DFT results

compound	space group	system	functional	remark	result
O_i near the a-Al$_2$O$_3$/a-SiO$_2$ interface	-	2.6 Å into the amorphous Al2O3 from interface 1, bonded to 1 Al + 1 Si at charge +1, bonded to 1 Al + 1 Si at charge -2, Fermi level at the VBM of amorphous Al2O3, against O2 molecules	r2SCAN	one site in one model; includes a wider rearrangement of the stack; the defect moves or rebonds away from this site; not converged with the cell's size; its depth differs with its charge; not checked against measurements	formation energy (charge -1) 1.22 eV
β-Ga$_2$O$_3$	-	defect pair of a substitutional indium impurity at the gallium site and the hydrogen interstitial, charge +1, on the Ga site with 6 O at 1.94 to 2.07 Å, atom: In with 6 O at 2.06 to 2.26 Å, part of the defect	r2SCAN ΔSCF	such values missed their lab check, which had only other elements	core-level In 3d binding-energy shift (relative to In on Ga's site at charge 0) 0.72 eV; initial-state part of the In 3d shift (relative to In on Ga's site at charge 0) 0.72 eV; final-state (screening) part of the In 3d shift (relative to In on Ga's site at charge 0) 0.00 eV
amorphous Si3N4 with 4.3 NH2 and 4.3 NH per nm²	-	etch step (*N)3Si(OH) + H2O(g) + H2O(g) → (*N)2Si(OH)2 + *NH + H2O(g) (H2O breaking the Si-N back bond, with a second H2O as the proton's relay), at the Si that starts bonded to O at 1.65, N at 1.74, N at 1.75 and N at 1.77 Å, whose 1.75 Å bond breaks, 1.16 nm² cell	transition-state theory on r2SCAN+rVV10	this method missed its lab check on barriers; a lower path may exist; its edge-sharing tetrahedra may be unusually reactive; one patch of a glass that a learned potential made; one site of one small amorphous model; the surface is metastable, as it has a lower form	log10 of the rate constant of crossing the barrier in s⁻¹ (from the adsorbed state, 25 °C) -35.6; log10 of the rate constant of crossing the barrier in s⁻¹ (from the adsorbed state, 250 °C) -15.9; log10 of the rate constant of crossing the barrier in s⁻¹ (from the adsorbed state, 600 °C) -5.5
(111) face of bare platinum	-	ordered monolayer of the alcohol C18H38O (R-OH → RO* + ½ H2, R = octadecyl), 4.28 molecules per nm², 2 per cell	rev-vdW-DF2	this kind of calculation missed its lab check; such changes were mostly too negative	change in work function on coating -1.11 eV
glassy TiSi$_2$O$_6$	-	one HCl molecule, at one cell's lowest site, centred 2.96 Å from the nearest atom of the undisturbed glass, closest contact H to O 1.66 Å	r2SCAN+rVV10	not checked against measurements; a learned potential made the glass; for the intact gas, which may also react with the glass	solution energy (from the free gas, negative if bound) -0.58 eV; zero-point correction to the solution energy 0.05 eV
non-crystalline Ga-Zn oxide of metal composition Ga:Zn = 5:1	-	Ga atom (neighbours O at 1.85, 1.89, 1.91 and 1.93 Å; nearest metal Ga at 3.05 Å; 3.97 Å from the defect) at an O vacancy (charge +2; the missing O was bonded to 3 Ga; nearest metals Ga at 1.9 Å, Ga at 2.8 Å, Ga at 2.9 Å, Ga at 3.1 Å and Ga at 3.6 Å)	HSE06 on r2SCAN geometries	such values missed their lab check; a learned potential made the glass; includes a lasting rearrangement of the glass	quadrupole coupling C_Q of ⁷¹Ga -10.5 MHz; field-gradient asymmetry η 0.78
amorphous 3:1:2 indium-gallium-zinc oxide	-	Zn atom (bonded to 5 O; 3.90 Å from the defect) at an O vacancy with one H 3.3 Å away (charge -1; as H on metal; the missing O was bonded to 3 In and 1 Zn; the metals nearest to the vacant site are In at 1.7 Å, In at 2.1 Å, In at 2.5 Å, In at 2.7 Å and Zn at 3.7 Å)	HSE06 on r2SCAN geometries	such values missed their lab check; a learned potential made the glass; it may ionize in a larger cell; metals trap two of the electrons, and in HSE06 such forms are almost never as stable as charge +1	quadrupole coupling C_Q of ⁶⁷Zn -24.1 MHz
3C-SiC	-	defect pair of a substitutional nitrogen impurity at the carbon site and the silicon vacancy, in its lowest form at each charge	DD-r2SCAN	the spin is unsure; not checked against measurements	lowest principal value of the elastic dipole (positive if it expands the crystal) (charge -1, Fermi level at the valence band top) -4.0 eV; middle principal value of the elastic dipole (positive if it expands the crystal) (charge -1, Fermi level at the valence band top) -4.0 eV; highest principal value of the elastic dipole (positive if it expands the crystal) (charge -1, Fermi level at the valence band top) 6.8 eV
Ga$_3$AlP$_4$	P$\bar{4}$3m, no. 215	argon interstitial, an ordered alloy	r2SCAN with HSE06 band edges	the carriers may be the host's own; a lower state may be missing	transition level above valence band (+2/0) 0.62 eV; transition level below conduction band (+2/0) 1.67 eV
carbon adatom on CO-precovered rhodium (211) (9.4 × 10¹⁴ CO per cm²)	-	1.07 nm² cell	optB88-vdW//rev-vdW-DF2	the same calculation in rev-vdW-DF2 missed its lab check on clean surfaces	formation energy (against CH4(g) and H2(g)) 1.31 eV; change in adsorption energy from the clean surface (positive if weaker) 0.24 eV
N diffusion along the coincidence interface of Ru(0001) with TiN(001)	-	matched at 16:11 surface cells, rotated by 4.3°, TiN strained by 3.1% and -0.2%	r2SCAN	this method missed its lab check; an idealized interface	energy of the substitutional N above the most stable state of N there 0.14 eV; energy of the interstitial N above the most stable state of N there 0.00 eV
an O vacancy with added 2 H near the interface of SiO2 on Si(001) (model 3)	-	5.6 Å into the amorphous SiO2 from interface 1	r2SCAN	one site in one model; one charge is only metastable; the passivant doesn't stay bonded at the defect; includes a wider rearrangement of the stack; its rebonding leaves an atom further out short of a bond; the defect moves or rebonds away from this site; the same calculation in HSE06 missed its lab check	transition level above valence band of Si (+4/0) -1.65 eV
6-cation-layer free-standing ($\bar{2}$01) slab of C2/m θ-Al$_2$O$_3$	-	indexed on a 11.8 × 2.9 × 5.6 Å cell, 2×1 cell, with 2 H2O taken up on each face per 41 Å² cell	PBEsol on r2SCAN+rVV10 geometries	not checked against measurements; sensitive to the arrangement of H	magnitude of the difference between its faces' vacuum levels 0.01 eV
HfZrO4	Pc	Mg on Hf's site next to a vacancy of O, polar orthorhombic phase, Hf and Zr in alternate (001) planes, charge -1, spin 1/2, on the O site with 2 Hf and 1 Zr at a mean 2.11 Å, about C1 symmetry, nucleus: Zr with 7 O at 2.04 to 2.28 Å, 3.54 Å from the atom with the most spin	HSE06	the isotropic part is numerically unsure by about 3 MHz; the isotropic part lacks core polarization	isotropic ⁹¹Zr hyperfine coupling a -13.4 MHz
amorphous 3:2:1 indium-gallium-zinc oxide	-	In atom (bonded to 5 O and 1 H; to 6 O without the defect; 1.92 Å from the defect) at an O vacancy holding two H (charge 0; as two H on metals; the missing O was bonded to 2 In and 2 Ga; nearest metals Ga at 1.6 Å, Ga at 1.9 Å, In at 2.9 Å, In at 3.4 Å and In at 3.5 Å)	r2SCAN	such values missed their lab check, which had only other elements; a learned potential made the glass; includes a lasting rearrangement of the glass	quadrupole coupling C_Q of ¹¹⁵In -282 MHz; field-gradient asymmetry η 0.74
amorphous In-Zn oxide (In:Zn = 1:5)	-	In atom (bonded to 5 O; 3.11 Å from the defect) at interstitial H (charge +1; as a hydroxyl; nearest metals Zn at 2.4 Å, Zn at 2.5 Å, Zn at 2.5 Å, Zn at 2.6 Å and Zn at 2.6 Å)	HSE06 on r2SCAN geometries	such values missed their lab check, which had only other elements; a learned potential made the glass; includes a lasting rearrangement of the glass	quadrupole coupling C_Q of ¹¹⁵In -126 MHz
α-GaN	-	defect pair of a substitutional manganese impurity at the gallium site and the nitrogen vacancy, net spin 3 μB at charge +2 and 4 μB at charge +1	HSE06	such barriers missed their lab check, and real ones can be far lower	Marcus capture barrier (electron capture at charge +2) 1.24 eV; classical capture barrier from the configuration-coordinate curves (hole capture at charge +1) 0.00 eV; Marcus capture barrier (hole capture at charge +1) 0.00 eV
bare monoclinic HfO2(-111)	-	C atom (bonded to 3 H and C; 2.1 Å above the adsorbate-free surface's top heavy atom; one of 2 alike) of intact adsorbed SiH3(NiPr2), coverage 0.76 per nm²	HSE06 ΔSCF on r2SCAN+rVV10 geometries	not checked against measurements; at best metastable, as a reacted form is lower	core-level C 1s binding-energy shift (relative to C bonded to 3 H and C in gaseous SiH3(NiPr2)) -0.31 eV
SiH(CH$_2$CH$_3$)$_2$(CH$_3$) + Zn(C$_2$H$_5$)$_2$ → SiH(CH$_2$CH$_3$)$_3$ + Zn(C$_2$H$_5$)(CH$_3$) TS (ligand exchange, gas phase)	-	singlet path	ωB97X-D3(BJ)	-	Zn-C distance (forming bond) 2.23 Å; Zn-C Mayer bond order (forming bond) 0.43
•N≡Ga3 dangling bond with the N replaced by Se, near the interface of Al$_2$O$_3$ on Al$_{0.25}$Ga$_{0.75}$N(0001)	-	1.2 Å into the Al0.25Ga0.75N from interface 2, the N face, (000-1), of Al0.25Ga0.75N against Al2O3	r2SCAN	one site in one model; shallow levels aren't counted	stable charge across the gap of Al0.25Ga0.75N 0.00 e
non-crystalline Ga-Zn oxide of metal composition Ga:Zn = 2:1	-	Ga atom (bonded to 4 O; 3.88 Å from the defect) at interstitial H (charge -1; as a hydroxyl; nearest metals Ga at 2.4 Å, Zn at 2.6 Å, Zn at 2.7 Å, Zn at 3.1 Å and Ga at 3.2 Å)	HSE06 on r2SCAN geometries	such values missed their lab check; a learned potential made the glass; metals trap two of the electrons	quadrupole coupling C_Q of ⁷¹Ga -7.6 MHz
interstitial H near the Si$_3$N$_4$/GaN interfaces on both polar faces	-	2.3 Å into the GaN from interface 1, the Ga face, (0001), of GaN against Si3N4, bonded to 1 N at charge +1, bonded to 2 Ga at charge -1	HSE06	one site in one model; this method missed its lab check	effective correlation energy U (charge 0) -1.88 eV
wurtzite AlN	-	defect pair of a substitutional calcium impurity at the aluminum site and a substitutional oxygen impurity at the nitrogen site, charge +1, spin 1/2, about C1 symmetry, nucleus: O with 3 Al at 1.87 to 1.89 Å and 1 Ca at 2.20 Å, part of the defect, 3.75 Å from the atom with the most spin	PBEsol on HSE06 geometries	-	isotropic ¹⁷O hyperfine coupling a 0.32 MHz; axial ¹⁷O hyperfine coupling b (A∥ = a + 2b) -0.10 MHz; quadrupole coupling eQVzz/h of ¹⁷O 3.02 MHz; net spin on the atom (in its Voronoi cell) 0.000 electrons
zircon (ZrSiO$_4$)	-	defect pair of a substitutional nitrogen impurity at the oxygen site and a substitutional phosphorus impurity at the silicon site, in its lowest form at each charge	HSE06	not checked against measurements	relaxation volume (charge +1, Fermi level at the valence band top) 0.6 Å³; relaxation volume (charge +1, Fermi level at the conduction band bottom) 5.0 Å³